compound; space group; method; remark; result
alpha-NaFeO2-type HfN2Sr; -; PBEsol; -; volume 14.0 Å³/atom
Ta2VCo2Cu; C2/m; MACE-MPA-0 (machine-learned potential); -; volume 13.6 Å³/atom
body-centered cubic Au; -; WC; doubtful: it includes the strain energy of another functional's geometry; energy relative to the fcc structure 24.11 meV/atom
MgLa2TiO6; C2/m; MS1; -; energy of formation -3.44 eV/atom
Lu4C3; I-43d; PBEsol; -; bulk modulus 104 GPa
La2SH4; R-3m; PBEsol; -; energy of formation -1.09 eV/atom
CaCl2Cs2I2; I4/mmm; WC; doubtful; hole mass (harmonic mean over directions) 1.228 m_e
AlNb6Pt; Pm-3; r2SCAN; -; "lattice constant a 5.176 Å; density 9.333 g/cm³; mean distance to the nearest neighbour 2.647 Å"